Calculated properties

PET-MAD-S 1.6 (machine-learned potential) gives Al₇P₂Bi₃Sb₂ (R3m, #160) an average volume per atom of 27.9 Å^3/atom.
DFT-r2SCAN predicts that AgGaGeSe₄ (I-4, #82) (under uniaxial strain of -1.2% in the [100] direction) has an average volume per atom of 25.4 Å^3/atom.